Within r2SCAN, Ti2NbIn2 [C2/m] is found to have a mean Bader basin volume (Ti) of 13.7 Å³, a mean Bader basin volume (Nb) of 20.7 Å³ and a mean Bader basin volume (In) of 23.6 Å³. Within r2SCAN, HoNiAl2 [Cmcm] is found to have a mean Bader basin volume (Ho) of 16.9 Å³, a mean Bader basin volume (Ni) of 26.3 Å³ and a mean Bader basin volume (Al) of 13.2 Å³. Within r2SCAN, Hf2NbAu [P4/mmm] is found to have a mean Bader basin volume (Hf) of 16.2 Å³, a mean Bader basin volume (Nb) of 20.7 Å³ and a mean Bader basin volume (Au) of 24.9 Å³. Mo2Co3Ir3 [P-6m2] was studied in r2SCAN, where its mean Bader basin volume (Mo) equals 12.4 Å³, its mean Bader basin volume (Co) equals 11.0 Å³ and its mean Bader basin volume (Ir) equals 16.1 Å³. AgAu7Ga3 [C2/m] was studied in r2SCAN, where its mean Bader basin volume (Ag) equals 18.0 Å³, its mean Bader basin volume (Au) equals 21.0 Å³ and its mean Bader basin volume (Ga) equals 13.2 Å³. Lu4Zn5Ge6 [Cmc2_1] was studied in r2SCAN, where its mean Bader basin volume (Lu) equals 15.4 Å³, its mean Bader basin volume (Zn) equals 15.4 Å³ and its mean Bader basin volume (Ge) equals 24.4 Å³. Within r2SCAN, Sr4CuAgN2 [Amm2] is found to have a mean Bader basin volume (Sr) of 20.3 Å³, a mean Bader basin volume (Cu) of 30.8 Å³, a mean Bader basin volume (Ag) of 34.3 Å³ and a mean Bader basin volume (N) of 21.5 Å³. Within r2SCAN, Zr3Ru3SiP2 [P-62m] is found to have a mean Bader basin volume (Zr) of 12.9 Å³, a mean Bader basin volume (Ru) of 17.4 Å³, a mean Bader basin volume (Si) of 12.7 Å³ and a mean Bader basin volume (P) of 17.6 Å³. MgNi2Ga2 [P4/mbm] was studied in r2SCAN, where its mean Bader basin volume (Mg) equals 5.9 Å³, its mean Bader basin volume (Ni) equals 15.8 Å³ and its mean Bader basin volume (Ga) equals 14.9 Å³. Within r²SCAN+U, Ba3Fe2TiO9 [P-3m1] is found to have a mean Bader basin volume (Ba) of 21.2 Å³, a mean Bader basin volume (Fe) of 7.0 Å³, a mean Bader basin volume (Ti) of 6.8 Å³ and a mean Bader basin volume (O) of 12.4 Å³. Co5Zn [C2/m] was studied in r2SCAN, where its mean Bader basin volume (Co) equals 11.2 Å³ and its mean Bader basin volume (Zn) equals 11.3 Å³. Within r²SCAN+rVV10, YAlSe3 [Cmc2_1] is found to have a mean Bader basin volume (Y) of 15.1 Å³, a mean Bader basin volume (Al) of 6.5 Å³ and a mean Bader basin volume (Se) of 38.5 Å³. Within r²SCAN+rVV10, CsBa2YBr8 [P2/m] is found to have a mean Bader basin volume (Cs) of 38.0 Å³, a mean Bader basin volume (Ba) of 29.0 Å³, a mean Bader basin volume (Y) of 15.0 Å³ and a mean Bader basin volume (Br) of 40.6 Å³. Within r2SCAN, YIrAl [Pbcm] is found to have a mean Bader basin volume (Y) of 15.6 Å³, a mean Bader basin volume (Ir) of 34.0 Å³ and a mean Bader basin volume (Al) of 9.1 Å³. Within r2SCAN, Sc2Ru5ZnSi2 [P4/mbm] is found to have a mean Bader basin volume (Sc) of 10.3 Å³, a mean Bader basin volume (Ru) of 19.0 Å³, a mean Bader basin volume (Zn) of 12.0 Å³ and a mean Bader basin volume (Si) of 10.2 Å³. K10Be4O9 [P-1] was studied in r2SCAN, where its mean Bader basin volume (K) equals 19.2 Å³, its mean Bader basin volume (Be) equals 1.7 Å³ and its mean Bader basin volume (O) equals 19.2 Å³.